First-principles data

We ran r²SCAN+rVV10 on free-standing monolayer h-BN with a single N vacancy (in a periodic sheet of 71 atoms) and found that its highest filled level relative to the vacuum (upper face) is -3.67 eV and its lowest empty level relative to the vacuum (upper face) is -2.22 eV.
We ran transition-state theory on ωB97M-V//r²SCAN+rVV10 on the reaction [C5H13O2Si]* + Mo(CO)6 → [C5H13O2Si]Mo(CO)5* + CO at a full inhibitor layer of trimethoxy(propyl)silane (bound by Si(nPr)(OMe)3 + H* → SiC5H13O2* + CH4O; 2.8 per nm²) on amorphous SiO2 with 4.1 OH per nm² (1.45 nm² cell, gas at 10 Pa) (remark: not checked against measurements; one patch of a glass that a learned potential made; the slab has a lower form; with estimated vibrations) and found that its Arrhenius activation energy of the reaction from the adsorbed state (250 °C) is 1.42 eV, its log10 of the rate constant of the reaction from the adsorbed state in s⁻¹ (250 °C) is -1.5, its log10 of the reverse rate constant in s⁻¹ (250 °C) is 9.2 and its log10 of the reaction probability per collision (250 °C) is -14.4.
When HfCl4 adsorbed on a full inhibitor layer of benzotriazole (bound by benzotriazole → C6H5N3*; 1.9 per nm²), less one molecule per cell, on bare Ru(0001) (1.57 nm² cell) is calculated with optB88-vdW//r²SCAN+rVV10 (remark: not checked against measurements), the molecular adsorption energy (negative if bound) is -2.67 eV.
We ran r²SCAN ΔSCF on an O atom (neighbours Ga at 1.78 Å (which has 4 O), Ga at 1.79 Å (4 O); 3.39 Å from the defect) at interstitial H (charge -1; as H on metal; nearest metals Zn at 1.6 Å, Zn at 1.8 Å, In at 2.7 Å, Zn at 3.2 Å and Zn at 3.6 Å) in a-InGaZnO4 (cooling rate 270 K/ps) (remark: not checked against measurements; a learned potential made the glass; the structure isn't a minimum in HSE06; usually not the lowest form at this charge; without the cell's charged background, about 0.2 eV higher per unit of positive charge) and found that its core-level O 1s binding-energy shift (relative to its element's mean in the defect-free film) is -0.49 eV.
We ran r2SCAN on an O atom (bonded to 3 In at 2.04 to 2.12 Å) in a-In-Ga-O (cation ratio In:Ga = 3:1) (defect-free, quenched sample 3) (remark: such values missed their lab check; a learned potential made the glass) and found that its quadrupole coupling C_Q of ¹⁷O is 4.20 MHz and its field-gradient asymmetry η is 0.46.
We ran LAK on r²SCAN geometries on an O atom (bonded to 3 In and 1 Zn at 2.12 to 2.35 Å) in a-In-Zn-O (cation ratio In:Zn = 1:1) (defect-free, quenched sample 3) (remark: such values missed their lab check; a learned potential made the glass) and found that its quadrupole coupling C_Q of ¹⁷O is 3.38 MHz.
We ran RPBE//rev-vdW-DF2 on the reaction Ta(NH2)Cl* → Ta(NH)Cl* + H* on N-terminated ε-TaN(10-11) and found that its activation barrier from the adsorbed reactant is 0.97 eV.
We ran r2SCAN on P replacing Al at the coincidence interface between Al3Sc(111) and Ru(0001) (one solute atom per 0.87 nm², matched at 3:13 surface cells, rotated by 16.1°, Ru strained by 2.7% and 2.7%) (remark: not checked against measurements; an idealized interface, with no sites tried inside the Ru; the conductor would break within itself first) and found that its free-surface segregation energy from a substitutional site in bulk Al3Sc (negative if bound) (solute on the Ru fracture surface) is -1.59 eV.
We ran r²SCAN+rVV10 on the InCl3/Ge(100) adsorption system, bare p(2×2) substrate with buckled dimers (coverage 0.78 per nm², intact) (remark: partly dissociated, with a bond stretched by over 18%; at best metastable, as a reacted form is lower in r2SCAN+rVV10) and found that its net Bader charge on the adsorbate is -0.60 e and its vacuum level shift on adsorption is 0.55 eV.
When a Si atom (bonded to 4 O at 1.63 to 1.64 Å; 5.4 Å into the amorphous SiO2 from the electrode's outer plane) in a stack of Ru(0001)–amorphous SiO2–Ru(0001) junction with O added at an areal density of 1.1 nm⁻² is calculated with LAK ΔSCF on r²SCAN geometries (remark: atoms' shifts narrowly missed their lab check; one small model of the interface; the shift's zero is unsure by a few tenths of an eV; the frozen core made Si's shifts 12% too large in test molecules), the core-level Si 2p binding-energy shift (relative to the mean line 3 to 5.5 Å from the metal in the amorphous SiO2) is 0.29 eV.
When delta-WC is calculated with LAK (remark: not checked against measurements), the Fermi surface area summed over both spins is 8.38 Å⁻², the mean Fermi velocity is 5.84 ×10⁵ m/s and the density of states at the Fermi level is 0.109 states/(eV atom).
We ran r2SCAN on slip by 1/3[-12-10] on (10-10) in CdS [P6_3mc, no. 186] (between atomic planes 2.40 Å apart) and found that its slip vector length is 4.164 Å.
When an O atom (bonded to 2 Ga and 1 Zn at 1.85 to 1.90 Å) in amorphous oxide with a metal composition of In:Ga:Zn = 1:1:2 (defect-free, quenched sample 1) is calculated with r²SCAN with semicore states (remark: such values missed their lab check; a learned potential made the glass), the quadrupole coupling C_Q of ¹⁷O is 5.17 MHz.
When gas-phase AsH3⁺ formation via e⁻ + CoCl2(AsH3) → CoCl2 + AsH3⁺ + 2e⁻ is calculated with r²SCAN-D4//ωB97X-D3(BJ) (remark: not checked against measurements), the thermochemical threshold energy at 0 K is 10.31 eV.
We ran rev-vdW-DF2 on CH2C(O)CHC(CH2)O on the Si-terminated PtSi(011) surface (axes b < a < c) (remark: this method missed its lab check) and found that its formation energy (against CH4(g), H2O(g) and H2(g)) is 3.73 eV.
When [WCl5(H2O)]⁰(aq) (octahedral, doublet) is calculated with B3LYP-D4/C-PCM with no outer waters, the shortest bond length from W to Cl is 2.302 Å, the longest bond length from W to Cl is 2.357 Å and the bond length from W to water is 2.137 Å.